shorted LaNiO3(001)/KNbO3(001)/LaNiO3(001) MFM stack (tetragonal P4mm ferroelectric, NiO2 electrode termination), 17 cation planes thick, ending in KO, cubic perovskite LaNiO3 strained to fit the film, abrupt single-domain model, planes counted from the interface that the polarization points away from by r2SCAN+rVV10 (remark: not checked against measurements) → N(EF) in cation plane 7 0.0013 per eV per cation, N(EF) in cation plane 8 0.00023 per eV per cation, N(EF) in cation plane 9 0.00031 per eV per cation, N(EF) in cation plane 10 0.00012 per eV per cation, N(EF) in cation plane 11 4.2e-05 per eV per cation, N(EF) in cation plane 12 0.00055 per eV per cation
shorted SrVO3(001)/KNbO3(001)/SrVO3(001) MFM stack (tetragonal P4mm ferroelectric, VO2 electrode termination), 17 cation planes thick, ending in KO, cubic perovskite SrVO3 strained to fit the film, abrupt single-domain model, planes counted from the interface that the polarization points away from by r2SCAN+rVV10 (remark: not checked against measurements) → N(EF) in cation plane 7 2e-05 per eV per cation, N(EF) in cation plane 8 0.00059 per eV per cation, N(EF) in cation plane 9 1.8e-05 per eV per cation, N(EF) in cation plane 10 0.0016 per eV per cation, N(EF) in cation plane 11 4.7e-05 per eV per cation, N(EF) in cation plane 12 0.0053 per eV per cation
tetragonal (P4mm) KNbO3(001) sandwiched between short-circuited Pd(001) electrodes, 16 cation planes thick, ending in NbO2 below and KO above, fcc Pd strained to fit the film, abrupt single-domain model, polarized toward the top interface, reached by spontaneous reversal from the opposite polarity, planes counted from the interface that the polarization points away from by r2SCAN+rVV10 (remark: not checked against measurements) → N(EF) in cation plane 7 3.1e-05 per eV per cation, N(EF) in cation plane 8 3.1e-07 per eV per cation, N(EF) in cation plane 9 1.6e-05 per eV per cation, N(EF) in cation plane 10 2.1e-07 per eV per cation, N(EF) in cation plane 11 0.00015 per eV per cation, N(EF) in cation plane 12 2.3e-06 per eV per cation
a shorted capacitor of wurtzite GaN (0001) between B-ended TiB2(0001) electrodes, 8 cation planes thick, AlB2-type TiB2 strained to fit the film, abrupt single-domain model, planes counted from the interface that the polarization points away from by r2SCAN+rVV10 (remark: not checked against measurements; the electrode is strained by up to 5.2%) → N(EF) in cation plane 7 0.0043 per eV per cation, N(EF) in cation plane 8 0.018 per eV per cation
a shorted capacitor of polar (Pca21) Hf0.5Zr0.5O2 (001) between Mo(110) electrodes, 8 cation planes thick, ordered alloy, bcc Mo strained to fit the film, abrupt single-domain model, polarization counted from cubic fluorite, with 1/2 O added and 1/2 H added for each outermost cation at its top interface, polarized toward the top interface, planes counted from the interface that the polarization points away from by r2SCAN+rVV10 (remark: not checked against measurements) → N(EF) in cation plane 7 0.0053 per eV per cation, N(EF) in cation plane 8 0.072 per eV per cation
zero-bias MIM junction of FE Hf0.5Zr0.5O2(001) (Pca2_1) with Rh(110) on both sides, 8 cation layers, ordered alloy, fcc Rh strained to match the film, abrupt interfaces, single domain, polarization referenced to cubic fluorite, layers numbered along the polarization direction by r2SCAN+rVV10 (remark: not checked against measurements) → N(EF) in cation plane 7 0.0049 per eV per cation, N(EF) in cation plane 8 0.085 per eV per cation
a shorted capacitor of tetragonal (P4mm) BaTiO3 (001) between Rh-ended RhAl(001) electrodes, 16 cation planes thick, ending in TiO2 below and BaO above, CsCl-type RhAl strained to fit the film, abrupt single-domain model, polarized toward the top interface, reached by spontaneous reversal from the opposite polarity, planes counted from the interface that the polarization points away from by r2SCAN+rVV10 (remark: not checked against measurements; the electrode is strained by up to 5.7%) → N(EF) in cation plane 7 3.5e-05 per eV per cation, N(EF) in cation plane 8 4.2e-07 per eV per cation, N(EF) in cation plane 9 6.8e-06 per eV per cation, N(EF) in cation plane 10 1.4e-07 per eV per cation, N(EF) in cation plane 11 6.5e-05 per eV per cation, N(EF) in cation plane 12 4.6e-06 per eV per cation
wurtzite-type Zn0.67Mg0.33O(0001) capacitor with Ta-terminated TaN(111) electrodes at zero bias, 8 cation planes thick, ordered alloy with zigzag chains of the rarer cation, rock-salt TaN strained to fit the film, single domain, planes counted from the interface that the polarization points away from by r2SCAN+rVV10 (remark: not checked against measurements; an interface reacted) → N(EF) in cation plane 7 0.024 per eV per cation, N(EF) in cation plane 8 0.041 per eV per cation
zero-bias MIM junction of FE HfO2(001) (Pca2_1) with Cu(111) on both sides, 8 cation planes thick, fcc Cu strained to fit the film, abrupt single-domain model, polarization counted from cubic fluorite, planes counted from the interface that the polarization points away from by r2SCAN+rVV10 (remark: not checked against measurements; the electrode is strained by up to 5.3%) → N(EF) in cation plane 7 0.0057 per eV per cation, N(EF) in cation plane 8 0.12 per eV per cation
zero-bias MIM junction of FE Hf0.5Zr0.5O2(001) (Pca2_1) with W(110) on both sides, 8 cation planes thick, ordered alloy, bcc W strained to fit the film, abrupt single-domain model, polarization counted from cubic fluorite, polarized from bottom to top, with one O moved from the film's outermost layer into the electrode at the bottom interface, one per 79 Å², neutral cell, planes counted from the interface that the polarization points away from by r2SCAN+rVV10 (remark: not checked against measurements; the moved atom left the layer that it was put in) → N(EF) in cation plane 7 0.0080 per eV per cation, N(EF) in cation plane 8 0.21 per eV per cation
wurtzite Al0.67Sc0.33N(0001) thin-film capacitor with its top and bottom Pt(111) electrodes shorted together, 8 cation planes thick, ordered alloy with zigzag chains of the rarer cation, fcc Pt strained to fit the film, abrupt single-domain model, with 2/3 N added for each outermost cation at its top interface, polarized toward the top interface, planes counted from the interface that the polarization points away from by r2SCAN+rVV10 (remark: not checked against measurements) → N(EF) in cation plane 7 0.0018 per eV per cation, N(EF) in cation plane 8 0.010 per eV per cation
a shorted capacitor of tetragonal (P4mm) BaTiO3 (001) between Pt(001) electrodes, 25 cation planes thick, ending in TiO2, fcc Pt strained to fit the film, abrupt single-domain model, planes counted from the interface that the polarization points away from by r2SCAN+rVV10 (remark: not checked against measurements) → N(EF) in cation plane 7 8.1e-05 per eV per cation, N(EF) in cation plane 8 1.4e-06 per eV per cation, N(EF) in cation plane 9 8.7e-05 per eV per cation, N(EF) in cation plane 10 3.6e-06 per eV per cation, N(EF) in cation plane 11 0.00043 per eV per cation, N(EF) in cation plane 12 1.7e-05 per eV per cation
tetragonal (P4mm) PbTiO3(001) sandwiched between short-circuited Pt(001) electrodes, 17 cation planes thick, ending in TiO2, fcc Pt strained to fit the film, abrupt single-domain model, with Sn in place of all the outermost cations at its top interface, polarized away from the top interface, planes counted from the interface that the polarization points away from by r2SCAN+rVV10 (remark: not checked against measurements) → N(EF) in cation plane 7 4.5e-06 per eV per cation, N(EF) in cation plane 8 5e-07 per eV per cation, N(EF) in cation plane 9 2.2e-06 per eV per cation, N(EF) in cation plane 10 1.3e-06 per eV per cation, N(EF) in cation plane 11 3.5e-05 per eV per cation, N(EF) in cation plane 12 1.9e-05 per eV per cation
tetragonal (P4mm) PbTiO3(001) sandwiched between short-circuited Ir(001) electrodes, 17 cation planes thick, ending in TiO2, fcc Ir strained to fit the film, abrupt single-domain model, planes counted from the interface that the polarization points away from by r2SCAN+rVV10 (remark: not checked against measurements) → N(EF) in cation plane 7 0.00048 per eV per cation, N(EF) in cation plane 8 0.00021 per eV per cation, N(EF) in cation plane 9 0.015 per eV per cation, N(EF) in cation plane 10 0.0011 per eV per cation, N(EF) in cation plane 11 0.12 per eV per cation, N(EF) in cation plane 12 0.0033 per eV per cation
shorted SrRuO3(001)/BaTiO3(001)/SrRuO3(001) MFM stack (tetragonal P4mm ferroelectric, RuO2 electrode termination), 17 cation planes thick, ending in BaO, cubic perovskite SrRuO3 strained to fit the film, abrupt single-domain model, with Sr in place of all the outermost cations at its top interface, polarized away from the top interface, planes counted from the interface that the polarization points away from by r2SCAN+rVV10 (remark: not checked against measurements) → N(EF) in cation plane 7 1.5e-06 per eV per cation, N(EF) in cation plane 8 3.1e-06 per eV per cation, N(EF) in cation plane 9 1.7e-07 per eV per cation, N(EF) in cation plane 10 1.1e-05 per eV per cation, N(EF) in cation plane 11 1.3e-06 per eV per cation, N(EF) in cation plane 12 0.00021 per eV per cation
short-circuited CoSi2(001)/ZrO2(001)/CoSi2(001) capacitor with a ferroelectric Pca2_1 film and Si-terminated electrodes, 8 cation planes thick, fluorite-type CoSi2 strained to fit the film, abrupt single-domain model, polarization counted from cubic fluorite, planes counted from the interface that the polarization points away from by r2SCAN+rVV10 (remark: not checked against measurements) → N(EF) in cation plane 7 0.0039 per eV per cation, N(EF) in cation plane 8 0.12 per eV per cation